First-principles data

A europium dopant on a zirconium site in monoclinic zirconium titanium oxide Zr$_5$Ti$_7$O$_{24}$ [Pc, monoclinic] (site 2a at 0.78 0.25 0.72) was studied in r2SCAN with HSE06 band edges (remark: further charges may be stable), where its emission FWHM at 300 K for hole capture in charge state -2 equals 0.45 eV.